Computed values

crystal  symmetry  theory  result
CsGeS3  P-1  DFT-LDA  electron effective mass m* 0.74 m0
Sr2SnAs2 (strontium tin arsenide)  Immm  PET-OMAD-S (machine-learned potential)  bulk modulus K 48 GPa